DFT results

CdSn2S2Br2 (C2/m) / r2SCAN+rVV10 shifted to the HSE06 gap / refractive index n for 589 nm light polarised at 13° to the c axis 2.59 / index of refraction along b at a wavelength of 589 nm 2.78 / 589 nm refractive index along an indicatrix axis inclined at 18° to a 2.78
tetragonal LaBiS (I4/mmm) / r2SCAN+rVV10 / reflectivity for light of wavelength 450 nm 33 % / reflectivity for light of wavelength 550 nm 46 % / reflectivity for light of wavelength 633 nm 44 % / reflectivity for light of wavelength 650 nm 47 %
tetragonal MgPt7Sb2 (I4/mmm) / DFT-r2SCAN / unsigned quadrupole coupling constant (QCC) of Sb 46.0 MHz / Sb NQR frequency ν_NQR (highest line) 13.8 MHz
triclinic Ti9O17 (P-1) / r2SCAN+U / C11 317 GPa / C12 143 GPa / C13 153 GPa / C22 363 GPa / C23 123 GPa / C33 344 GPa
orthorhombic CrIrO4 (Cmmm), 193Ir Mössbauer spectroscopy / DFT-r2SCAN / δ(Ir) relative to metallic Ir -0.32 mm/s
orthorhombic La2NiRh2 (Cmce) / DFT-r2SCAN / reflectivity for light of wavelength 450 nm 53 % / reflectivity for light of wavelength 550 nm 52 % / reflectivity for light of wavelength 633 nm 55 % / reflectivity for light of wavelength 650 nm 55 %
tetragonal Rb2K3S3 (I4/m) / r2SCAN+rVV10 / calculated direct gap E_g^dir 1.96 eV
Yb2MgSe4 spinel / r2SCAN+rVV10 / calculated E_g (with SOC) 0.00 eV
cubic Cs2YbFe(CN)6 (Fm-3m) / DFT-r2SCAN / bulk-to-shear modulus ratio 2.84 / longitudinal wave speed c_L 4.57 km s⁻¹ / transverse wave speed c_T 2.24 km s⁻¹ / average elastic wave velocity v_m 2.51 km s⁻¹ / Debye temperature T_D 276 K / theoretical minimum κ_L 0.69 W/m-K
orthorhombic La2AgIn (Pmm2) / DFT-r2SCAN / unscreened Drude ħω_p 2.71 eV / lowest of the three principal unscreened plasma energies 2.03 eV / lowest plasmon energy ħω_pl 11.16 eV / −ε_1/ε_2 at 633 nm 0.28 / solar absorptivity of the opaque material 41 % / T_lum (film thickness 10 nm) 27 %
rhombohedral Y2IrTe (R3m) / r2SCAN+rVV10 / average volume of yttrium atoms by Bader partitioning 15.9 Å3 / average volume of iridium atoms by Bader partitioning 34.0 Å3 / average volume of tellurium atoms by Bader partitioning 39.6 Å3
orthorhombic Hf2Ni2Sn (Cmmm) / DFT-r2SCAN / volume per atom 17.2 Å³/atom
tetragonal Zr5Co2Au (I4/mcm) / DFT-r2SCAN / calculated E_g (with SOC) 0.00 eV
tetragonal CaPt3Ge (P4mm) / DFT-r2SCAN / number of electrons in occupied 5d states per Pt atom 9.1 / mean energy of the filled platinum 5d states measured from the Fermi level -3.29 eV / number of electrons in occupied 4s states per Ge atom 1.5 / mean energy of the filled germanium 4s states measured from the Fermi level -9.65 eV / number of electrons in occupied 4p states per Ge atom 2.9 / mean energy of the filled germanium 4p states measured from the Fermi level -4.27 eV
monoclinic Ba2AlSn3 (Cm) / DFT-r2SCAN / compression modulus 37 GPa
rhombohedral C12H24N3O12Tb (R3) / r2SCAN+rVV10 shifted to the HSE06 gap / index of refraction at 589 nm for light polarized perpendicular to the c-axis 1.62 / index of refraction along c at a wavelength of 589 nm 1.66